ZnAs2(001) slab [P4_32_12], film thickness 9.7 Å / DFT-HSE06 / E_vac − E_CBM: 3.3 eV
AlInZr2(110) slab [P4/mmm], film thickness 6.5 Å / DFT (LDA) (remark: doubtful: it includes the strain energy of another functional's geometry) / surface energy: 1.7 J/m^2
Ta3TiO6 [R-3], Cl atom occupying an O lattice site (4-fold site), 1 of 24 replaced / DFT-PBEsol (remark: doubtful: two programs disagree under PBEsol) / total magnetic moment per cell: 0.955 μ_B
Au2Y2Si3 [P2_1/m], neutral missing Si atom (6-fold site), vs. pure elements, 28 atoms/cell / DFT-HSE06 (remark: doubtful: it includes the strain energy of another functional's geometry) / energy of formation: 1.0 eV
Pb6YSr [Fm-3m], neutral Sr antisite on the Y site, vs. pure elements, 32 atoms/cell / DFT (LDA) (remark: doubtful: it includes the strain energy of another functional's geometry) / energy of formation: -0.7 eV
ZnYAsO [R-3m] / DFT-HSE06 / a-axis length: 3.958 angstrom / lattice parameter c: 30.92 angstrom / mass per unit volume: 5.826 g/cm^3 / ⟨d_NN⟩: 2.324 angstrom / shortest interatomic distance d_min: 2.209 angstrom
Al3ZnY4 [P4/mmm], Hf atom occupying an Y lattice site (next to 4 Al and 4 Zn), with 25% hafnium / DFT-r2SCAN / near-Fermi-level density of states (DOS, window half-width ≈ 0.4 eV): 0.498 states/eV per atom
CsRbHgF6 [P3m1], neutral Cs interstitial, 27-atom cell, from the pure elements / rMS-RPBEl (remark: doubtful: it includes the strain energy of another functional's geometry) / energy of formation: -1.1 eV
ZnCu2Au(110) slab [Pmm2], film thickness 6.5 Å / vdW-DF-C09 / calculated band-gap energy: 0.0 eV
CaHf4Zn5 [P4/mmm], (101) surface, 13.0 Å film / PET-MAD-S 1.6 (machine-learned potential) / surface energy: 1.8 J/m^2
Ga3InAs3Sb [R3m], neutral missing Sb atom, 32 atoms per supercell / DFT-r2SCAN / near-Fermi-level density of states (DOS, window half-width ≈ 0.4 eV): 0.117 states/eV per atom
Li8N2Te [I41md], Cl substituting for Te, 1 in 4 / DFT-HSE06 (remark: doubtful: a missing or small moment may come from starting with too little spin, or none) / calculated largest gap near E_F: 1.929 eV / calculated energy of the lowest unoccupied state relative to the highest occupied state: 0.000 eV / total magnetic moment per cell: 0.500 μ_B / highest spin moment of any atom: 0.019 μ_B
AuMgSb, film with its surfaces parallel to the (110) planes, approximately 11 Å thick, indexed in the ordered unit cell, with Sn on the outermost Mg sites / DFT-HSE06 / calculated band-gap energy: 0.0 eV
GaNi2AgF8(010) slab [Cmmm], film thickness 10.1 Å / r²SCAN+rVV10 / highest spin moment of any atom: 1.760 μ_B
GaAuTe2 [P1] / PBE0 (remark: doubtful: the k-mesh, or the interpolation on it, may be too coarse) / calculated largest gap near E_F: 1.185 eV / calculated energy of the lowest unoccupied state relative to the highest occupied state: 1.185 eV
LaPtBi [P63mc], neutral Pt vacancy, 54-atom cell / DFT-HSE06 (remark: doubtful) / near-Fermi-level density of states (DOS, window half-width ≈ 0.4 eV): 0.273 states/eV per atom
AgF2(010) slab [Pbcn], film thickness 15.9 Å / PET-MAD-S 1.6 (machine-learned potential) / surface energy: 0.9 J/m^2
Fe5Ir [Cmmm], (010) surface, 17.3 Å film / DFT-PBEsol / near-Fermi-level density of states (DOS, window half-width ≈ 0.2 eV): 1.157 states/eV per atom / near-E_F spin polarization: -10.47 % / highest spin moment of any atom: 2.986 μ_B
CdPb3SSe3 [Cm] / SevenNet-0 (machine-learned potential) (remark: without LO-TO splitting) / top zone-centre optical mode: 184 cm-1
SrCsSbBr6 [P312] / DFT-PBEsol / heat of formation: -1.5 eV per atom
Mn4GaGe [Cmcm] / DFT (LDA) (remark: doubtful: it includes the strain energy of another functional's geometry) / heat of formation: 0.2 eV per atom
W2TiMoTe8 [P3m1], neutral Te vacancy (site 2 of 8), 36-atom cell, from the pure elements / r²SCAN-L (remark: doubtful: it includes the strain energy of another functional's geometry) / energy of formation: 2.1 eV
SnIn3Sr3Ge2H3 [R3] / DFT-r2SCAN / compression modulus: 44 GPa
Pd2Ca5(001) slab [C2/c], film thickness 7.6 Å / PET-OMAD-S (machine-learned potential) / surface energy: 0.7 J/m^2